compound, space group, case, method, remark, result
Rb2CdO2, Pbcn, "(001) surface, 6.3 Å film", hybrid DFT (HSE06), -, CBM depth below vacuum 0.90 eV
Pt5PdCu6, P2/m, "(001) surface, 6.5 Å film", HSE12s, -, work function φ 5.23 eV
Au4In, "C2/m, #12", "neutral interstitial Kr atom, calculated in a cell of 30 atoms", r2SCAN+SOC, -, average DOS within approximately ±0.4 eV of the Fermi level 0.257 states/eV per atom
Sc6Sb3AsSe2, "C2/m, #12", -, DFT-PBEsol, -, average DOS within approximately ±0.4 eV of the Fermi level 0.401 states/eV per atom; G_VRH 48.19 GPa; E_Hill 120.5 GPa; ν (Hill average) 0.250; isotropic aggregate VP 5.143 km/s; shear sound speed (polycrystalline) 2.970 km/s
TaSiC2, R3m, "neutral C vacancy (site 3 of 8), 48-atom cell, from the pure elements", SOGGA, doubtful: it includes the strain energy of another functional's geometry, formation energy 2.09 eV
Y3NiAl3Ge2(10-10) surface, "P-62m, #189", 6.0 Å thick film, vdW-DF, -, average DOS within approximately ±0.2 eV of the Fermi level 0.384 states/eV per atom
AuAg3In(11-20) surface, "R3m, #160", 5.9 Å thick film, hybrid DFT (HSE06), -, computed energy band gap 0.00 eV
Tl5Br4I, C2/m, -, GW (G0W0 from r2SCAN), -, computed energy band gap 3.48 eV
Ti4N5(100) surface, "I4/m, #87", 13.2 Å thick film, DFT (r2SCAN), -, mean NN distance 1.949 Å; height difference between the highest and lowest nuclei in the film 12.71 Å; min. internuclear distance 1.820 Å
ordered Sn0.1Si0.9, "Cm, #8", "In on the Si site (site 4 of 5), on 1 of 45 sublattice sites", BEEF-vdW, doubtful: it includes the strain energy of another functional's geometry, substitution energy 1.16 eV
LiTl2GaF6, P-3m1, "neutral Tl vacancy, 30-atom cell, from the pure elements", SevenNet-0 (machine-learned potential), -, formation energy 1.84 eV
InSbSe2(11-20) surface, "R-3m, #166", 6.2 Å thick film, r2SCAN+rVV10+SOC, -, IP 3.97 eV
La3InSn3, "P-1, #2", -, DFT-PBEsol, -, average DOS within approximately ±0.4 eV of the Fermi level 0.714 states/eV per atom
GeSi2, Pmna, "neutral Si vacancy (next to 4 Si), 24-atom cell, Si-rich", DFT (r2SCAN), -, formation energy 3.45 eV
La2Rh2Pd(100) surface, "P4/mbm, #127", 7.4 Å thick film, DFT-PBEsol, -, average DOS within approximately ±0.2 eV of the Fermi level 0.388 states/eV per atom
CuBiO3, P21/c, -, MACE-MPA-0 (machine-learned potential), without LO-TO splitting, top zone-centre optical mode 561 cm^-1
ScPtGe, "Pnma, #62", "neutral Pt interstitial, calculated in a cell of 24 atoms", hybrid DFT (HSE06), -, average DOS within approximately ±0.4 eV of the Fermi level 0.247 states/eV per atom
Ca2Zn3Ge, Pmc21, "(110) surface, 7.6 Å film", hybrid DFT (HSE06), -, work function φ 4.19 eV
GaAl5P2As4, "P3m1, #156", "neutral Al monovacancy (site 2 of 5), calculated in a cell of 48 atoms", r2SCANh, "doubtful: the moment doesn't fit the electron count, so bands are partly filled on this k-mesh", computed widest DOS gap near the Fermi level EF 0.983 eV; computed electronic gap between occupied and empty levels 0.000 eV; total magnetic moment per cell 1.499 Bohr magnetons; largest on-site spin moment 0.311 Bohr magnetons
Y3CoTe(110) surface, "P21/m, #11", 13.8 Å thick film, hybrid DFT (HSE06), -, work function φ 3.15 eV
fcc copper, -, "substitutional Bi dopant, on 1 of 27 sublattice sites", AM05, doubtful: it includes the strain energy of another functional's geometry, substitution energy 1.67 eV
TiCo6P4, "P-6m2, #187", -, DFT-PBEsol, -, average DOS within approximately ±0.4 eV of the Fermi level 0.796 states/eV per atom
NiSn4(100) surface, "P4/nbm, #125", 6.3 Å thick film, HSE03, doubtful, average DOS within approximately ±0.2 eV of the Fermi level 0.199 states/eV per atom
chalcopyrite zinc tin diphosphide, "I-42d, #122", "Ti on the Zn site, on 1 of 8 sublattice sites", DFT-PBEsol, -, substitution energy 0.50 eV
MgScZr, I4mm, -, DFT-PBEsol, -, C13 48.36 GPa; C33 79.15 GPa; C44 50.51 GPa; ν (Hill average) 0.268; isotropic aggregate VP 5.191 km/s; shear sound speed (polycrystalline) 2.921 km/s
SrCaSn(110) surface, "F-43m, #216", 13.6 Å thick film, WC, -, IP 3.26 eV
HgGaAlS3Se, "P1, #1", "neutral interstitial H atom, 35-atom simulation cell, with respect to the elemental phases", DFT (LDA), doubtful: it includes the strain energy of another functional's geometry, formation energy 0.85 eV
RbHgBiBr6(11-20) surface, "P312, #149", 3.7 Å thick film, hybrid DFT (HSE06), -, IP 6.91 eV
SrPdCuGe2, "I-4m2, #119", -, DFT-PBEsol, -, C33 124.1 GPa; C44 36.54 GPa; ν (Hill average) 0.321; isotropic aggregate VP 4.300 km/s; shear sound speed (polycrystalline) 2.208 km/s; Debye temperature ΘD from the average sound velocity 277.0 K
Sr2SnSb2, P4/mbm, -, r2SCAN-L, -, average DOS within approximately ±0.4 eV of the Fermi level 0.543 states/eV per atom
BaZnHgAlGe, "C2, #5", -, BLYP, -, computed energy band gap 0.00 eV
ScCuOS, "P4/nmm, #129", -, DFT (r2SCAN), -, direction-averaged hole mass mh (harmonic mean) 0.848 m_0; G_VRH 28.98 GPa; E_Hill 79.89 GPa; C11 220.4 GPa; C12 71.66 GPa